Calculated properties

1. W(CO)* → W* + CO* on the W(110) surface: harmonic transition-state theory on RPBE//rev-vdW-DF2 log10 of the forward rate constant in s⁻¹ at 200 °C 11.8, log10 of the forward rate constant in s⁻¹ at 300 °C 12.1, log10 of the forward rate constant in s⁻¹ at 400 °C 12.3, log10(k_rev/s⁻¹) at 300 °C, per site at unit coverages 13.1
2. surface reaction PO(ads) → O(ads) + P(ads) on Ir(111): harmonic transition-state theory on rev-vdW-DF2 (remark: this method missed its lab check on barriers) log10 of the forward rate constant in s⁻¹ at 200 °C -2.6, log10 of the forward rate constant in s⁻¹ at 300 °C 0.1, log10 of the forward rate constant in s⁻¹ at 400 °C 2.0, log10(k_rev/s⁻¹) at 300 °C, per site at unit coverages 3.0
3. Mo(CO)4* → Mo(CO)3* + CO* on Si-terminated Mo3Si(110): harmonic transition-state theory on optB88-vdW//rev-vdW-DF2 (remark: the same calculation in rev-vdW-DF2 missed its lab check on barriers; no saddle, as the path falls straight to the products) log10 of the forward rate constant in s⁻¹ at 200 °C 8.1, log10 of the forward rate constant in s⁻¹ at 300 °C 8.8, log10 of the forward rate constant in s⁻¹ at 400 °C 9.3, log10(k_rev/s⁻¹) at 300 °C, per site at unit coverages 2.1
4. Al(C2H5)3 + CoCl2 → Al(C2H5)3Cl + CoCl reaction with all species adsorbed on Al/Co-terminated CoAl(110): harmonic transition-state theory on optB88-vdW//rev-vdW-DF2 (remark: the same calculation in rev-vdW-DF2 missed its lab check on barriers; only an estimate, as no saddle converged) log10 k_fwd (s⁻¹ per site, unit coverages) at 200 °C 12.1, log10 k_fwd (s⁻¹ per site, unit coverages) at 300 °C 12.1, log10 k_fwd (s⁻¹ per site, unit coverages) at 400 °C 12.0
5. NH3* + Cl* → NH2* + HCl* step on the (111) surface of Al3Sc with mixed Al/Sc termination: harmonic transition-state theory on optB88-vdW//rev-vdW-DF2 (remark: the same calculation in rev-vdW-DF2 missed its lab check on barriers) log10 k_fwd (s⁻¹ per site, unit coverages) at 200 °C -3.1, log10 k_fwd (s⁻¹ per site, unit coverages) at 300 °C -0.5, log10 k_fwd (s⁻¹ per site, unit coverages) at 400 °C 1.3, log10(k_rev/s⁻¹) at 300 °C, per site at unit coverages 10.0
6. bond scission of adsorbed CCHCCHO that gives CCHCCO* and H* on ruthenium (10-11): harmonic transition-state theory on r²SCAN+rVV10//rev-vdW-DF2 (remark: the same calculation in rev-vdW-DF2 missed its lab check on barriers) log10 of the forward rate constant in s⁻¹ at 200 °C 7.0, log10 of the forward rate constant in s⁻¹ at 300 °C 8.0, log10 of the forward rate constant in s⁻¹ at 400 °C 8.8, log10(k_rev/s⁻¹) at 300 °C, per site at unit coverages 5.4
7. the reaction CH3CH2C* → CH3CHC* + H* on Al-terminated Al3Ti(110): harmonic transition-state theory on rev-vdW-DF2 (remark: this method missed its lab check on barriers) log10 of the forward rate constant in s⁻¹ at 200 °C 7.7, log10 of the forward rate constant in s⁻¹ at 300 °C 8.5, log10 of the forward rate constant in s⁻¹ at 400 °C 9.1, log10(k_rev/s⁻¹) at 300 °C, per site at unit coverages 10.1
8. NH_ads → H_ads + N_ads on tetragonal-phase MoSi2(112), Si-terminated: harmonic transition-state theory on optB88-vdW//rev-vdW-DF2 (remark: the same calculation in rev-vdW-DF2 missed its lab check on barriers) log10 of the forward rate constant in s⁻¹ at 200 °C 0.9, log10 of the forward rate constant in s⁻¹ at 300 °C 3.1, log10 of the forward rate constant in s⁻¹ at 400 °C 4.6